DFT results

formula  symmetry  system  theory  remark  formation energy E_f [eV]
MgAg6Zn  No. 123  neutral magnesium self-interstitial, 32-atom cell, from the pure elements  DFT (LDA)  doubtful: it includes the strain energy of another functional's geometry  0.34
Mo2S3Te  No. 156  neutral oxygen interstitial defect, 24-atom cell, from the pure elements  DFT (LDA)  doubtful: it includes the strain energy of another functional's geometry  0.44
Ag3Cu3Sn2  No. 6  neutral tin-on-silver antisite defect (site 1 of 3), 32-atom cell, from the pure elements  DFT-PBEsol  -  0.83
MgO (magnesium oxide)  No. 225  neutral magnesium monovacancy, 54-atom cell, Mg-rich  PET-OMat-S (machine-learned potential)  -  7.84
GaAs (gallium arsenide)  No. 164  neutral arsenic monovacancy, 36-atom cell, As-rich  rev-vdW-DF2  doubtful: it includes the strain energy of another functional's geometry  0.25
pyrite-type zinc diselenide  -  neutral selenium monovacancy, 24-atom cell, Zn-rich  vdW-DF  -  0.25
Al3As2Sb  No. 156  neutral aluminum monovacancy (next to 3 As and 1 Sb), 54-atom cell, from the pure elements  WC  doubtful: it includes the strain energy of another functional's geometry  2.97
HfZr3Au6In6  Fmm2  neutral Zr interstitial, 32-atom cell, from the pure elements  DFT-PBE  -  1.07